Calculated properties

1. otherwise H-terminated Si(001)-(2×1) with nonrebonded SB steps, reaction AsH2C(CH3)3(g) → AsHC(CH3)3* + H* (dissociative adsorption) at two neighbouring atoms of a step's edge (bare Si and bare Si), 4.73 nm² simulation cell: rev-vdW-DF2//r²SCAN+rVV10 (remark: not checked against measurements) adsorption energy before reaction (negative if bound) -1.14 eV, energy change on going from the separated reactants to the product -2.50 eV